Calculated properties

Q: What does r²SCAN+rVV10 give for a (12-32) slab of Ca3MoO6 [R-3]?
A: The E_surf is 1.20 J m⁻².

Q: What does r2SCAN meta-GGA give for a (001) slab of Fe13Ir3 [P4/mmm]?
A: The E_surf is 2.73 J m⁻².